Calculated properties

clean AlN(0001)-2×2 with Al adatoms, neutral P atom on N's site, 1.00 nm² cell; HSE06-D3(BJ)//r2SCAN+rVV10 (remark: r2SCAN+rVV10 missed its lab check); segregation energy from the sixth atomic layer to the second atomic layer (negative if favourable) -2.00 eV